Simulation summary

[PET-MAD-S 1.6 (machine-learned potential)] monoclinic Mg3BeH4F4 (space group C2) (remark: doubtful: the cell and its end members may not have kept one structure): enthalpy of mixing ΔH_mix from the I212121 end members BeHF and MgHF = -2.713 meV per atom